formula & space group & case & method & result & experimental value \\
\hline
Sr2LaTaO6 & R-3 & - & GAM & volume 16 Å³/atom & - \\
BGaAlP₃ & P3m1 & - & SCAN+rVV10 & formation energy -0.3 eV/atom & - \\
MgAgZn₂ & I4/mmm & - & SCAN & volume 16 Å³/atom & - \\
VCrNi₈ & P4/m & - & r2SCAN & volume 11 Å³/atom & - \\
InSn & P4/mmm & - & PET-OMat-S (machine-learned potential) & volume 28 Å³/atom & - \\
BeSnP2 & I-42d & - & PET-OMAD-S (machine-learned potential) & volume 20 Å³/atom & - \\
Kr & P6₃/mmc & external pressure of 3 GPa & HSE06+BSE & binding energy of the lowest direct exciton 1.025 eV; energy of the lowest bright exciton 7.906 eV; refractive index at 589 nm with excitons 1.622 & Kr (solid, Fm-3m) at ambient pressure: exciton binding energy 1.5 eV (single crystal, n=1 Frenkel exciton), refractive index 1.367 (at 589 nm, 67 K) \\
MgAg₂Cu & I4/mmm & (110) in-plane biaxial strain of -1.2% & vdW-DF3-opt1 & density of states within about 0.2 eV of the Fermi level 0.292 states/eV per atom; mean Fermi velocity 12.15 10⁵ m/s; energy relative to the unstrained cell 2.352 meV/atom; mean in-plane stress, positive in tension -1.741 GPa & - \\